DFT results

We ran PBEsol+U on Nb3O5 in Cc and found that its highest polar longitudinal optical phonon frequency is 793 cm⁻¹.
We ran r2SCAN on Cs2LiO4P in Cmc21 and found that its highest polar longitudinal optical phonon frequency is 1065 cm⁻¹.